1. trigonal S5 Te1 V2 Zr1 (No. 156): PBEsol+SOC mean density of states in a window of roughly ±0.2 eV centred on EF 0.548 states/eV per atom, largest atomic spin magnetic moment 0.731 Bohr magnetons, largest orbital moment magnitude on any atom 0.014 Bohr magnetons
2. triclinic Ga4 Se3 Te3 (No. 1): DFT-r2SCAN direction-averaged hole mass mh (harmonic mean) 0.380 m_e, maximum phonon frequency at Γ (simulation cell) 272.2 1/cm, energy of mixing ΔE_mix (reference states: Ga2Se3 and Ga2Te3, both in space group Cc) 6.356 meV/atom
3. TiIrRuSn (I-4m2): HISS V/N 15.2 Å³ per atom
4. orthorhombic In4 Ir1 Pt1 Sr2 (No. 38): DFT-PBEsol mean density of states in a window of roughly ±0.2 eV centred on EF 0.438 states/eV per atom, polycrystalline shear modulus in the Voigt-Reuss-Hill approximation 30.57 GPa, Young's modulus (Voigt–Reuss–Hill average) 78.98 GPa, Poisson's ratio (Hill) 0.292, polycrystalline longitudinal sound velocity 3.404 km s⁻¹, isotropic aggregate VS 1.846 km s⁻¹
5. monoclinic Na2 Ni1 O4 Zn1 (No. 10), -2.4% [100] uniaxial strain: PET-MAD-S 1.6 (machine-learned potential) lowest zone-centre optic mode frequency (negative when imaginary) 161.5 1/cm
6. rhombohedral O2 Sc1 Y1 (No. 166), at 12 GPa: DFT-PBEsol (remark: without LO-TO splitting) maximum zone-center phonon frequency (no LO-TO splitting) 695 1/cm
7. Na2AsH (I4mm): PBEsol on HSE06 bands with spin–orbit coupling directionally averaged electron mobility at 300 K 188.6 cm² V⁻¹ s⁻¹, mobility of electrons within the basal plane at T = 300 K 226.0 cm² V⁻¹ s⁻¹, electron mobility along the c axis at 300 K 113.7 cm² V⁻¹ s⁻¹, hole mobility μh at 300 K (averaged over directions) 24.29 cm² V⁻¹ s⁻¹, hole mobility in the ab plane at 300 K 28.90 cm² V⁻¹ s⁻¹, hole mobility along the c axis at 300 K 15.07 cm² V⁻¹ s⁻¹
8. monoclinic sodium ozonide (No. 4), at 5 GPa: DFT-HSE06 (remark: doubtful: the cell's symmetry or starting geometry may have kept it from a lower structure) mean density of states in a window of roughly ±0.2 eV centred on EF 0.499 states/eV per atom